DFT results

r²SCAN run on Zn2SnO4 (P4122):H_O 6.25%, 3.1×10²¹ cm⁻³, periodic array of neutral dopants, site beside 3 Zn and 1 Sn, at the undoped r2SCAN lattice, a competing form, moved to the site beside 2 Zn and 2 Sn, site symmetry 1 (remark: not checked against measurements) finished: energy relative to the preferred form with site symmetry 1 = 0.39 eV, mean nearest-neighbor distance of H = 2.241 Å, shortest nearest-neighbor distance of H = 1.743 Å, longest nearest-neighbor distance of H = 2.640 Å, displacement of H from the lattice site = 0.39 Å